Simulation summary

1. HfC (space group Fm-3m), Pt<sub>Hf</sub>: PBEsol on r2SCAN geometries (remark: not checked against measurements) solution energy of Pt relative to bulk Pt and bulk Hf 5.09 eV
2. the aqueous equilibrium [Ge(H2O)4]²⁺ + C3H2O4²⁻ ⇌ [Ge(C3H2O4)(H2O)] + 3 H2O, ligand, in any protonation state: malonate: PBE0-D3(BJ)/SMD//B3LYP-D4 with 12 explicit outer waters (remark: the same calculation in ωB97M-V/SMD missed its lab check; the method's mean absolute error on like measurements is 3.3 log units) log K for binding at 25 °C 11.4
3. cubic Y2O3 (space group Ia-3), interstitial H next to interstitial H, charge +1, spin 1/2, about C1 symmetry, nucleus: Y with 6 O at 2.28 to 2.30 Å and 1 H at 2.44 Å, 2.44 Å from the atom with the most spin: HSE06 hybrid DFT (remark: this charge is never the stable one; the isotropic part lacks core polarization) smallest-magnitude principal component of A(⁸⁹Y) 8.36 MHz, intermediate-magnitude principal value of the ⁸⁹Y hyperfine tensor 9.17 MHz, largest-magnitude principal component of A(⁸⁹Y) 9.21 MHz
4. gaseous Sc(OAc)3, name: tris(acetato)scandium: ωB97M-V without VV10//ωB97X-D3(BJ) (remark: not checked against measurements) static isotropic electronic polarizability α<sub>iso</sub> 17.2 Å^3